Simulation summary

compound & symmetry & case & method & remark & result \\
\hline
wurtzite BeO & P63mc & interstitial H, net spin 1 μB at charge 0 and 0 μB at charge -1 & HSE06 hybrid DFT & one charge is never the lowest (negative U); such barriers missed their lab check, and real ones can be far lower & ΔEb for electron capture, q = 0 (classical, from potential energy curves along the configuration coordinate) 0.71 eV; Eb (Marcus), electron capture, q = 0 0.55 eV; Eb,p (classical, CC diagram, q = -1 before capture) 0.93 eV; non-radiative hole-capture barrier by Marcus theory, starting from charge state -1 0.53 eV \\
InGaZnO4 & P2/m & Si on Ga's site next to a vacancy of In, with its cations ordered, on the In site with 6 O neighbours at a mean 2.19 Å, net spin 1 μB at charge +1 and 2 μB at charge 0, in a metastable form at charge +1 and 0 & DD-r2SCAN & the same atoms are lower as another defect; may be a broken-symmetry spin state; one charge is never the lowest (negative U); from an extrapolated curve; such barriers missed their lab check, and real ones can be far lower & ΔEb for electron capture, q = +1 (classical, from potential energy curves along the configuration coordinate) 1.27 eV; Eb (Marcus), electron capture, q = +1 1.99 eV; Eb,p (classical, CC diagram, q = 0 before capture) 0.02 eV; non-radiative hole-capture barrier by Marcus theory, starting from charge state 0 0.04 eV \\
β-trisilicon tetranitride & - & phosphorus-oxygen pair (P_Si–O_i), net spin 1 μB at charge 0 and 0 μB at charge -1 & HISS & it has rearranged away from the named sites; from an extrapolated curve; such barriers missed their lab check, and real ones can be far lower & Eb,p (classical, CC diagram, q = -1 before capture) 0.42 eV \\
zinc blende gallium monophosphide & No. 216 & substitutional rhodium impurity at the gallium site (Rh_Ga), net spin 3 μB at charge -1 and 2 μB at charge -2 & r2SCAN meta-GGA & from an extrapolated curve; such barriers missed their lab check, and real ones can be far lower & ΔEb for electron capture, q = -1 (classical, from potential energy curves along the configuration coordinate) 0.04 eV \\
alpha-aluminium oxide & No. 167 & substitutional niobium impurity at the aluminum site (Nb_Al), net spin 1 μB at charge +1 and 2 μB at charge 0 & HSE06 hybrid DFT & such barriers missed their lab check, and real ones can be far lower & ΔEb for electron capture, q = +1 (classical, from potential energy curves along the configuration coordinate) 1.01 eV; Eb (Marcus), electron capture, q = +1 1.03 eV \\
α-quartz SiO2 & P3221 & Hf on Si's site next to interstitial F, net spin 0 μB at charge +1 and 1 μB at charge 0, in a metastable form at charge +1 & DD-r2SCAN & the same atoms are lower as another defect; a lower electronic state was found; one vibration describes it poorly; from an extrapolated curve; such barriers missed their lab check, and real ones can be far lower & ΔEb for electron capture, q = +1 (classical, from potential energy curves along the configuration coordinate) 0.68 eV \\
c-indium sesquioxide & - & substitutional nitrogen impurity at the oxygen site (N_O), net spin 0 μB at charge +5 and 1 μB at charge +4 & HSE06 hybrid DFT & it has rearranged away from the named sites; an unsure charge correction; the same atoms are lower as another defect; from an extrapolated curve; such barriers missed their lab check, and real ones can be far lower & ΔEb for electron capture, q = +5 (classical, from potential energy curves along the configuration coordinate) 0.21 eV \\
β-gallia & - & sulfur-vacancy pair (S_O–Va_O), on the O site with 3 Ga neighbours at a mean 1.91 Å and the O site with 4 Ga neighbours at a mean 2.01 Å, net spin 1 μB at charge +3 and 0 μB at charge +2 & HISS & one charge is never the lowest (negative U); the same atoms are lower as another defect; the pair isn't bound at some charges; the host also self-traps holes; such barriers missed their lab check, and real ones can be far lower & Eb,p (classical, CC diagram, q = +2 before capture) 0.02 eV; non-radiative hole-capture barrier by Marcus theory, starting from charge state +2 0.04 eV \\
dicopper oxide (Cu2O) & No. 224 & vacant copper site (Va_Cu), net spin 1 μB at charge 0 and 0 μB at charge -1, in a metastable form at charge 0 & HISS & from an extrapolated curve; such barriers missed their lab check, and real ones can be far lower & Eb,p (classical, CC diagram, q = -1 before capture) 0.51 eV \\
diamond cubic Si & Fd-3m & Sn on Si's site next to interstitial Cl, net spin 0 μB at charge +1 and 1 μB at charge 0 & HSE06 hybrid DFT & the pair isn't bound at some charges; depends on the cell's size; from an extrapolated curve; such barriers missed their lab check, and real ones can be far lower & ΔEb for electron capture, q = +1 (classical, from potential energy curves along the configuration coordinate) 0.01 eV \\
wurtzite AlN & P63mc & Ca on Al's site next to a vacancy of Al, net spin 1 μB at charge +1 and 0 μB at charge 0 & r2SCAN meta-GGA & the same atoms are lower as another defect; such barriers missed their lab check, and real ones can be far lower & Eb,p (classical, CC diagram, q = 0 before capture) 0.09 eV; non-radiative hole-capture barrier by Marcus theory, starting from charge state 0 0.06 eV \\
anatase titanium(IV) oxide & - & substitutional vanadium impurity at the titanium site, net spin 1 μB at charge +2 and 0 μB at charge +1 & DD-r2SCAN & the same atoms are lower as another defect; such barriers missed their lab check, and real ones can be far lower & ΔEb for electron capture, q = +2 (classical, from potential energy curves along the configuration coordinate) 0.50 eV \\
hafnium dioxide (HfO2) & No. 29 & substitutional nitrogen impurity at the oxygen site (N_O), on the O site with 4 Hf neighbours at a mean 2.18 Å, net spin 0 μB at charge +5 and 1 μB at charge +4, in a metastable form at charge +5 & HSE06 hybrid DFT & it has rearranged away from the named sites; one charge is never the lowest (negative U); an unsure charge correction; a lower structure may be missing; such barriers missed their lab check, and real ones can be far lower & Eb,p (classical, CC diagram, q = +4 before capture) 0.24 eV; non-radiative hole-capture barrier by Marcus theory, starting from charge state +4 0.23 eV \\
wurtzite zinc monoxide & - & copper-vacancy pair (Cu_Zn–Va_O), net spin 1 μB at charge +2 and 0 μB at charge +1 & HISS & from an extrapolated curve; such barriers missed their lab check, and real ones can be far lower & Eb,p (classical, CC diagram, q = +1 before capture) 0.29 eV \\
A-type lanthanum(III) oxide & - & substitutional titanium impurity at the lanthanum site (Ti_La), net spin 1 μB at charge +2 and 0 μB at charge +1 & HISS & the host also self-traps holes; such barriers missed their lab check, and real ones can be far lower & Eb,p (classical, CC diagram, q = +1 before capture) 0.00 eV; non-radiative hole-capture barrier by Marcus theory, starting from charge state +1 0.00 eV \\
B1 magnesium monoxide & - & substitutional osmium impurity at the magnesium site (Os_Mg), net spin 3 μB at charge +3 and 2 μB at charge +2 & HSE06 hybrid DFT & the carrier changes its orbital on the way; such barriers missed their lab check, and real ones can be far lower & Eb,p (classical, CC diagram, q = +2 before capture) 0.02 eV; non-radiative hole-capture barrier by Marcus theory, starting from charge state +2 0.02 eV \\